First-principles data

* Ag3PdCl7 [Cm]: r²SCAN+rVV10 shifted to the HSE06 gap calculated E_onset − E_g 0.17 eV, direct optical absorption onset E_onset at 10 μm⁻¹ 1.41 eV, direct contribution to the absorption coefficient at 589 nm 27 per μm, ideal solar cell efficiency η (thickness L = 0.5 μm, direct absorption) 27.3 %